alpha-Ta2C in P-3m1, r2SCAN structure; LAK + Boltzmann transport with a constant mean free path (remark: the same calculation in r2SCAN missed its lab check); ordinary Hall effect (OHE) coefficient in a weak a-axis magnetic field at 295 K (negative for electrons): -13.2 ×10⁻¹⁰ m³/C; R$_H$ (ordinary, B → 0, B ∥ c, T = 295 K, negative if electron-like): -10.4 ×10⁻¹⁰ m³/C; directional mean of the ordinary Hall coefficient for ω$_{cτ}$ ≪ 1 at 295 K (R$_H$ < 0 for electrons): -12.3 ×10⁻¹⁰ m³/C
cubic zinc telluride, substitutional Fe impurity at the Zn site, at the chemical-potential limit giving the lowest formation energy, Δμ(Fe) = 0 eV, Δμ(Zn) = -0.87 eV (elemental references); r2SCAN+rVV10 with HSE06 band edges (remark: not checked against measurements); defect formation energy ΔH$_D$,q (q = +1, E$_F$ = E$_V$): 0.09 eV; defect formation energy ΔH$_D$,q (q = 0, E$_F$ = E$_V$): 0.43 eV; defect formation energy ΔH$_D$,q (q = -1, E$_F$ = E$_V$): 1.95 eV; defect formation energy ΔH$_D$,q (q = -2, E$_F$ = E$_V$): 5.05 eV; midgap formation energy: 0.43 eV
gas-phase dissociative ionization e⁻ + Nb(NEt2)2 → Nb(NEt2)⁺ (rearranged) + NEt2 + 2 e⁻; PBE0-D3(BJ)//ωB97X-D3(BJ) (remark: not checked against measurements); reaction threshold energy from thermochemistry at 0 K: 9.24 eV
perovskite-type SrTiO$_3$ co-doped on the Ti sublattice with 1 Al and 1 Ta per 8 formula units, unstressed, most stable arrangement identified, Pm space group, pseudo-cubic notation with a ≤ b ≤ c; PBEsol on r2SCAN+rVV10 geometries (remark: not checked against measurements); mean Z*$_{aa}$(Sr): 2.54 e; mean Born effective charge Z*$_{bb}$ of Sr: 2.54 e; mean Sr Born charge Z* parallel to the c axis: 2.59 e; mean Z*$_{aa}$(Ti): 6.69 e; mean Born effective charge Z*$_{bb}$ of Ti: 6.69 e; mean Ti Born charge Z* parallel to the c axis: 7.23 e
H adatom on Mo(110) precovered with 6.2 I atoms per nm², in-plane cell area 1.12 nm²; rev-vdW-DF2; d(H_ads–Mo_surf), shortest: 1.92 Å
gaseous BH(OH2)⁻, doublet, in loosely held pieces, anion of: aquahydridoboron; ωB97X-D3(BJ) (remark: more diffuse functions might bind the anion more); net Hirshfeld charge on the B atom: -0.34 e; Hirshfeld N$_α$ − N$_β$ for the B atom: 0.75
amorphous InGaZnO4 (cooled at 3 K/ps), Ga atom (neighbours O at 1.87, 1.88, 1.89, 1.96 and 1.98 Å; nearest metal Zn at 2.82 Å; 4.97 Å from the defect) at an O vacancy (charge +1; the missing O was bonded to 2 Ga and 2 Zn; nearest metals Ga at 1.8 Å, Zn at 2.0 Å, Zn at 2.3 Å, Ga at 2.4 Å and Ga at 3.6 Å); HSE06 on r2SCAN geometries (remark: a learned potential made the glass; this form is never the stable one in HSE06); local s spin magnetization inside the PAW sphere: 0.003 electrons; p-orbital spin population in the atom's PAW sphere: 0.004 electrons; local d spin magnetization in the PAW sphere: 0.002 electrons
gaseous SiHClBrI, name: bromochloroiodosilane; ωB97M-V//ωB97X-D3(BJ); energy change of the cation on relaxation from the neutral geometry: -0.40 eV
silicon-doped ZrO$_2$ in the polar Pca2_1 phase, Si on 6.25% of cation sites, lattice-matched to the polar phase's (001) plane under 0% biaxial strain, own minimum-energy orientation, cation disorder from a single Zr$_{30}$Si$_2$O$_{64}$ SQS; r2SCAN+rVV10; mean q$_B$(Si): 3.30 e; mean q$_B$(Zr): 2.69 e; mean q$_B$(O): -1.36 e
2H-aluminium nitride, V$_{\mathrm{N}}$-mediated As$_{\mathrm{N}}$ diffusion, path: the lowest for long-range travel within one plane, charge +1; r²SCAN (remark: a rival form or path lies close; not checked against measurements); migration barrier at a hydrostatic volumetric strain of -1.5%: 5.036 eV; migration barrier at a hydrostatic volumetric strain of +1.5%: 4.843 eV; activation energy for migration under -2% biaxial strain in the (001) plane: 4.923 eV; activation energy for migration under +2% biaxial strain in the (001) plane: 4.859 eV; minimum hopping barrier among orientations at ε = -1% under uniaxial stress σ ∥ [100]: 4.890 eV; minimum hopping barrier among orientations at ε = +1% under uniaxial stress σ ∥ [100]: 4.893 eV
Si-terminated fluorite NiSi2(111) with one surface Si vacancy per cell, cut with its top layer 0.78 Å above the next (Ni) layer, 151 Å² surface cell; LAK + Boltzmann transport (remark: the same calculation in r2SCAN missed its lab check on pure metals); 1 - p (0 for a specular surface): 0.607; thickness-normalised excess resistivity Δρ·d for one surface of a thick film: 19.03 μΩ cm nm; non-specular (diffuse) scattering cross section per defect: 14.6 Å²; rise in ρd above the clean-surface value, normalised to one defect per nm²: 4.58 μΩ cm nm
CH$_3$NCCH$_2$/CoSi$_2$(111) (Si-terminated); r2SCAN+rVV10//rev-vdW-DF2 (remark: the same calculation in rev-vdW-DF2 missed its lab check on binding energies); harmonic Gibbs free energy of adsorption at 10 Pa and 200 °C: -1.30 eV; harmonic Gibbs free energy of adsorption at 10 Pa and 300 °C: -1.00 eV; harmonic Gibbs free energy of adsorption at 10 Pa and 400 °C: -0.71 eV
MgO (magnesia) in Fm$\bar{3}$m, substitutional Ni impurity at the Mg site; DD-RSH-CAM (remark: a further charge may be stable; this method missed its lab check); highest stable charge state: 2 e; q$_{min}$ (lowest stable charge state): -1 e
gas-phase dissociative ionization e⁻ + InMe2Ph → InMe2⁺ + Ph + 2 e⁻; ωB97M-V//ωB97X-D3(BJ) (remark: not checked against measurements); reaction threshold energy from thermochemistry at 0 K: 9.04 eV
gas-phase reaction GeCl3(NMe2) → GeHCl3 + MeN=CH2; ωB97M(2)//PBE0-D3(BJ) (remark: not checked against measurements); enthalpy of reaction at 298 K: 121.6 kJ/mol
amorphous indium-zinc oxide (1:3 In:Zn), Zn atom (bonded to 4 O at 1.91 to 2.08 Å), quenched sample no. 3, free of defects; r2SCAN with semicore states (remark: such values missed their lab check; a learned potential made the glass); C_Q(⁶⁷Zn): 21.5 MHz
diamond-cubic Ge in Fd-3m, Y on Ge's site, charge -1, Y relaxed off the site, no free-carrier scattering, 1e20 defects/cm³; r2SCAN + T-matrix and Boltzmann transport (remark: this method missed its lab check on dopants that give free carriers; rough, as an atom is too loosely held to be harmonic); average phonon-defect scattering rate at 0.5 THz due to the mass difference only: 0.00056 ns⁻¹; average phonon-defect scattering rate at 1 THz due to the mass difference only: 0.010 ns⁻¹; average phonon-defect scattering rate at 1.5 THz due to the mass difference only: 0.079 ns⁻¹; average phonon-defect scattering rate at 2 THz due to the mass difference only: 0.73 ns⁻¹; average phonon-defect scattering rate at 3 THz due to the mass difference only: 1.4 ns⁻¹; average phonon-defect scattering rate at 4 THz due to the mass difference only: 0.55 ns⁻¹
MoSi2 in I4/mmm, randomly placed interstitial O atoms, 3.2 per 100 lattice sites; r2SCAN on PBEsol geometries; density of states at the Fermi level: 0.074 states/(eV atom)
isolated neutral K–Nb atom pair, different orbitals for different spins, lowest state found; scalar-relativistic r2SCAN; mean-square total spin ⟨S²⟩ at a distance of 2 Å: 12; mean-square total spin ⟨S²⟩ at a distance of 2.2 Å: 12; mean-square total spin ⟨S²⟩ at a distance of 2.4 Å: 12; mean-square total spin ⟨S²⟩ at a distance of 2.6 Å: 12
m-zirconium oxide, interstitial F adjacent to interstitial H, charge 0, C1 symmetry, local vibrational mode: the highest of 2, mainly a stretch of O-H; PBEsol at r2SCAN's lattice (remark: the structure may be metastable in r2SCAN); harmonic vibrational frequency: 3360 cm⁻¹
the gas-phase dissociative ionization e⁻ + C6F12O → (CF3)2CFCO + C2F5⁺ + 2 e⁻, parent molecule: perfluoro(2-methyl-3-pentanone); r2SCAN-D4//ωB97X-D3(BJ); reaction threshold energy from thermochemistry at 0 K: 12.33 eV
NbCuTe$_2$ in P2$_1$/m, after r2SCAN structural relaxation, unit cell with b < a < c; LAK + Boltzmann transport with a constant mean free path (remark: the same calculation in r2SCAN missed its lab check; so anisotropic that a polycrystal's value can lie far from the mean); directional mean of the ordinary Hall coefficient for ω$_{cτ}$ ≪ 1 at 295 K (R$_H$ < 0 for electrons): 2.60 ×10⁻¹⁰ m³/C
Au in Fm-3m, interstitial H, in the lowest form on its migration path; r²SCAN (remark: the same calculation in PBEsol missed its lab check); one third of the trace of the isotropic elastic dipole tensor, Tr(P)/3 (positive if the defect expands the lattice): 4.5 eV
nitrided SiO2 on Si(001), Si atom (bonded to 1 O at 1.64 Å, 2 N at 1.76 to 1.82 Å and 1 Si at 2.44 Å; 1.3 Å into the amorphous SiO2 from the interface) in a stack; r2SCAN ΔSCF on HSE06 geometries (remark: atoms' shifts narrowly missed their lab check; one small model of the interface; the frozen core made Si's shifts 12% too large in test molecules; includes this model's interface dipole); silicon 2p binding energy minus its average over the interior of the Si layer: 2.78 eV
gas-phase electron-impact dissociative ionization CH$_2$FCHF + e⁻ → F⁺ + CH$_2$FCH + 2e⁻, parent molecule: 1,2-difluoroethyl radical; r2SCAN-D4//ωB97X-D3(BJ) (remark: not checked against measurements; a ground state's spin is unsure); reaction threshold energy from thermochemistry at 0 K: 22.67 eV
bare W(110), reaction [C5H7O2]* + Zr(NMe2)4 → NMe2* + [C5H7O2]Zr(NMe2)3* (Zr(NMe2)4 = tetrakis(dimethylamido)zirconium) at a full inhibitor layer of acetylacetone (enol) (bound by Hacac → C5H7O2* + ½ H2; 2.7 per nm²), 1.48 nm² cell; r2SCAN+rVV10; reacting Zr-O distance at the transition state: 2.23 Å; reacting Zr-N distance at the transition state: 2.82 Å; reacting N-W distance at the transition state: 2.33 Å
amorphous gallium-zinc oxide (2:1 Ga:Zn), O atom (bonded to 2 Ga and 1 Zn; 2.76 Å from the defect) at an O vacancy holding one H (charge +1; as H on metal; the missing O was bonded to 2 Ga and 2 Zn; nearest metals Ga at 1.8 Å, Zn at 2.1 Å, Ga at 2.4 Å, Zn at 2.6 Å and Ga at 3.4 Å); HSE06 on r2SCAN geometries (remark: such values missed their lab check; a learned potential made the glass); nuclear quadrupole coupling constant C_Q of ¹⁷O: 5.52 MHz
4H-carborundum, substitutional H impurity at the C site, 4H polytype, H displaced from the quasi-cubic C site, q = +1, defect density 1e20 cm^-3, without phonon-carrier scattering, orientation-averaged; PBEsol (partly with r2SCAN force constants) + T-matrix and Boltzmann transport (remark: the same calculation in r2SCAN missed its lab check on dopants that give free carriers; the defect's scattering is probably a little low; from a small supercell, whose images affect the defect strongly; rough, as an atom is too loosely held to be harmonic); lattice thermal conductivity κ$_L$ at 200 K: 167 W/mK; lattice thermal conductivity κ$_L$ at 400 K: 95.8 W/mK; lattice thermal conductivity κ$_L$ at 600 K: 71.4 W/mK
isolated neutral Ru–Pd atom pair, lowest potential curve found, separated-atom asymptote set to zero; scalar-relativistic ωB97M-V (remark: not checked against measurements); pair potential V(r) at r = 0.8 Å: 554.5 eV; pair potential V(r) at r = 0.9 Å: 325.7 eV; pair potential V(r) at r = 1 Å: 196.5 eV; pair potential V(r) at r = 1.1 Å: 120.7 eV; pair potential V(r) at r = 1.2 Å: 75.06 eV; pair potential V(r) at r = 1.3 Å: 46.96 eV
aqueous [Co(C4H5O6)(H2O)4]⁺, octahedral, quartet, ligand bound by 1 alcohol OH and 1 carboxyl O, protonated at alcohol O, carboxyl O and coordinated alcohol O; ligand, in any protonation state: L-tartrate; ωB97M-V/SMD//B3LYP-D4 with no outer waters; Wiberg bond order between cobalt and the coordinated carboxyl oxygen: 0.20; Wiberg bond order from Co to the ligand's alcohol OH: 0.14; Co–O$_w$ Wiberg bond index (min): 0.15; WBI_max(Co–OH₂): 0.17
CoSi-on-CoSi(100) thermal ALD (Co/Si-terminated surface) with Co(iPr-dad)2 in the first half-cycle and SiH$_2$Cl$_2$ in the second, doses: 10 Pa for 2 s then 100 Pa for 10 s, with 5 s purges, iPr-dad: 1,4-diisopropyl-1,4-diazabutadiene; a mean-field microkinetic model on RPBE//rev-vdW-DF2 (worse than guessing on published processes) (remark: this model missed its lab check; growth from the precursor alone may be false; the model has no sink for the precursor's carbon, so any that stays limits growth; some by-products' volatility is assumed; no growth of CoSi; that may be false, as this functional puts deposition too far uphill); net areal density of Co atoms added per cycle at 400 °C: 0.00 atoms/nm²; net areal density of Si atoms added per cycle at 400 °C: 0.00 atoms/nm²
amorphous In-Ga-Zn oxide (In:Ga:Zn = 2:1:1), O atom (bonded to 1 In, 1 Ga and 2 Zn; 2.76 Å from the defect) at an O vacancy (charge 0; the missing O was bonded to 2 In and 1 Ga; nearest metals Ga at 1.6 Å, In at 1.9 Å, In at 2.6 Å, Zn at 2.7 Å and Zn at 2.9 Å); r²SCAN (remark: such values missed their lab check; a learned potential made the glass); nuclear quadrupole coupling constant C_Q of ¹⁷O: -1.61 MHz; quadrupolar asymmetry parameter η$_Q$: 0.37